First-principles data

Formula, Symmetry, Case, Method, Result
paraelectric strontium bismuth tantalate, "I4/mmm, No. 139", inner-shell 4f7/2 electrons of Bi atoms, hybrid DFT (HSE06), binding energy from the valence band top 155.77 eV
rhombohedral Li2NbO6Ta, "R3, No. 146", "inner-shell 1s electrons of Li atoms, reference: lithium, in space group 229", DFT (r2SCAN), binding energy from the valence band top 52.46 eV; binding energy shift -2.24 eV; initial state part of the shift -4.51 eV; screening part of the shift 2.26 eV
8H-zinc sulfide, -, "inner-shell 2p electrons of Zn atoms, reference: zinc, in space group 194", DFT (r2SCAN), binding energy from the valence band top 1020.97 eV; binding energy shift -0.83 eV; initial state part of the shift -2.09 eV; screening part of the shift 1.26 eV
tetragonal ordered ZnTe0.5Se0.5, "P-4m2, No. 115", inner-shell 3d5/2 electrons of Se atoms, hybrid DFT (HSE06), binding energy from the valence band top 52.96 eV
monoclinic Ag4Ge2HgS7, "Cc, No. 9", inner-shell 4f7/2 electrons of Hg atoms, hybrid DFT (HSE06), binding energy from the valence band top 98.31 eV
monoclinic Ag2In2S3Se, "C2, No. 5", "inner-shell 2p electrons of S atoms, reference: 2H-TaS2, in space group 194", DFT (r2SCAN), binding energy from the valence band top 161.37 eV; binding energy shift 0.56 eV; initial state part of the shift 0.14 eV; screening part of the shift 0.42 eV
palmierite-type barium orthovanadate, -, inner-shell 1s electrons of O atoms, hybrid DFT (HSE06), binding energy from the valence band top 526.18 eV
CuAu-ordered CuInS2, P-4m2, "In 3d core level, reference: indium, in space group 139", DFT (r2SCAN), binding energy from the valence band top 444.80 eV; binding energy shift 0.90 eV; initial state part of the shift 0.19 eV; screening part of the shift 0.71 eV
Ba2V2O7, P-1, "O 1s core level, reference: IrO2, in space group 136", DFT (r2SCAN), binding energy from the valence band top 527.86 eV; binding energy shift -2.14 eV; initial state part of the shift -3.56 eV; screening part of the shift 1.42 eV
tetragonal magnesium boron nitride, "P4/mmm, No. 123", "inner-shell 2p electrons of Mg atoms, reference: magnesium, in space group 194", DFT (r2SCAN), binding energy from the valence band top 49.98 eV; binding energy shift 0.48 eV; initial state part of the shift -1.22 eV; screening part of the shift 1.70 eV
2H-CuO2Y, "P63/mmc, No. 194", inner-shell 2p3/2 electrons of Cu atoms, hybrid DFT (HSE06), binding energy from the valence band top 929.33 eV
3R-niobium disulfide, -, "inner-shell 2p electrons of S atoms, reference: 2H-TaS2, in space group 194", DFT (r2SCAN), binding energy from the valence band top 160.72 eV; binding energy shift -0.09 eV; initial state part of the shift -0.17 eV; screening part of the shift 0.08 eV
monoclinic gallium(III) telluride, "Cc, No. 9", "inner-shell 3d electrons of Te atoms, reference: NiTe2, in space group 164", DFT (r2SCAN), binding energy from the valence band top 572.68 eV; binding energy shift 0.06 eV; initial state part of the shift -0.77 eV; screening part of the shift 0.83 eV
cubic ordered GaAs0.875P0.125, "F-43m, No. 216", inner-shell 3d5/2 electrons of As atoms, hybrid DFT (HSE06), binding energy from the valence band top 40.04 eV
Sn3GeTe4, R3m, Sn 3d5/2 core level, hybrid DFT (HSE06), binding energy from the valence band top 483.16 eV
orthorhombic magnesium tetraboride, "Pnma, No. 62", "inner-shell 2p electrons of Mg atoms, reference: magnesium, in space group 194", DFT (r2SCAN), binding energy from the valence band top 51.21 eV; binding energy shift 1.71 eV; initial state part of the shift 0.73 eV; screening part of the shift 0.98 eV
monoclinic BiGd3O3, "C2/m, No. 12", "inner-shell 4f electrons of Bi atoms, reference: bismuth, in space group 166", DFT (r2SCAN), binding energy from the valence band top 156.46 eV; binding energy shift -0.54 eV; initial state part of the shift -0.71 eV; screening part of the shift 0.16 eV
tetragonal Li8N2Se, "I41md, No. 109", "inner-shell 1s electrons of N atoms, reference: TiN, in space group 225", DFT (r2SCAN), binding energy from the valence band top 394.45 eV; binding energy shift -2.72 eV; initial state part of the shift -3.58 eV; screening part of the shift 0.86 eV
cubic calcium hexafluorotitanate, "Fm-3m, No. 225", inner-shell 1s electrons of F atoms, hybrid DFT (HSE06), binding energy from the valence band top 679.17 eV
monoclinic O7Sc2Ti2, "C2/m, No. 12", inner-shell 2p3/2 electrons of Ti atoms, hybrid DFT (HSE06), binding energy from the valence band top 454.46 eV
brannerite-type zinc metavanadate, -, "inner-shell 2p electrons of Zn atoms, reference: zinc, in space group 194", DFT (r2SCAN), binding energy from the valence band top 1019.53 eV; binding energy shift -2.27 eV; initial state part of the shift -4.08 eV; screening part of the shift 1.81 eV
delafossite LaCuO2, R-3m, O 1s core level, hybrid DFT (HSE06), binding energy from the valence band top 527.34 eV
monoclinic ordered Ga0.75Al0.25N, "Cm, No. 8", "inner-shell 1s electrons of N atoms, reference: TiN, in space group 225", DFT (r2SCAN), binding energy from the valence band top 395.47 eV; binding energy shift -1.70 eV; initial state part of the shift -2.76 eV; screening part of the shift 1.06 eV
As2Se3, C2/m, Se 3d5/2 core level, hybrid DFT (HSE06), binding energy from the valence band top 52.86 eV
rhombohedral LaGaO3, R-3c, Ga 2p3/2 core level, hybrid DFT (HSE06), binding energy from the valence band top 1111.59 eV
monoclinic calcium dialuminate, "C2/c, No. 15", "inner-shell 2p electrons of Ca atoms, reference: calcium, in space group 225", DFT (r2SCAN), binding energy from the valence band top 344.68 eV; binding energy shift -1.52 eV; initial state part of the shift -4.71 eV; screening part of the shift 3.19 eV
delafossite CuScO2, R-3m, "Sc 2p core level, reference: scandium, in space group 194", DFT (r2SCAN), binding energy from the valence band top 399.77 eV; binding energy shift 1.47 eV; initial state part of the shift -0.71 eV; screening part of the shift 2.18 eV
trigonal Ag2BaS2, "P-3m1, No. 164", inner-shell 3d5/2 electrons of Ba atoms, hybrid DFT (HSE06), binding energy from the valence band top 774.80 eV
monoclinic Ag2In2S3Te, "C2, No. 5", "inner-shell 3d electrons of In atoms, reference: indium, in space group 139", DFT (r2SCAN), binding energy from the valence band top 444.33 eV; binding energy shift 0.43 eV; initial state part of the shift -0.36 eV; screening part of the shift 0.79 eV
KSbO3-type potassium bismuthate, -, inner-shell 2p3/2 electrons of K atoms, hybrid DFT (HSE06), binding energy from the valence band top 289.23 eV
rhombohedral B6HfO18Sr7, "R-3, No. 148", inner-shell 1s electrons of O atoms, hybrid DFT (HSE06), binding energy from the valence band top 527.27 eV
Ca3SiO, Imma, "Si 2p core level, reference: silicon, in space group 227", DFT (r2SCAN), binding energy from the valence band top 97.88 eV; binding energy shift -0.91 eV; initial state part of the shift -0.69 eV; screening part of the shift -0.22 eV